First-principles data

CoPtNi2Ag4 (space group I4mm) by EAM (force field) (remark: without LO-TO splitting) → ω_max(Γ) 223 cm⁻¹
WSi7C8 (space group P3m1, No. 156) by PET-OMat-S (machine-learned potential) (remark: without LO-TO splitting) → ω_max(Γ) 897 cm⁻¹
Nb3VO8 (space group Pmmm) by SevenNet-l3i5 (machine-learned potential) (remark: without LO-TO splitting) → ω_max(Γ) 580 cm⁻¹
Ti5Ta (space group P-62m) by EAM (force field) (remark: without LO-TO splitting) → ω_max(Γ) 278 cm⁻¹
Mg2Hg3Zn2Se7 (space group R3m, No. 160) by SevenNet-0 (machine-learned potential) (remark: without LO-TO splitting) → ω_max(Γ) 262 cm⁻¹
Sr2SnAs2 (space group Immm, No. 71) by PET-OMAD-S (machine-learned potential) (remark: without LO-TO splitting) → ω_max(Γ) 203 cm⁻¹
Ta2Ag3 (space group I4/mmm) by DFT-PBEsol (remark: without LO-TO splitting) → ω_max(Γ) 178 cm⁻¹
MgZn2SeTe2 (space group Immm, No. 71) by DFT (r2SCAN) (remark: without LO-TO splitting) → ω_max(Γ) 204 cm⁻¹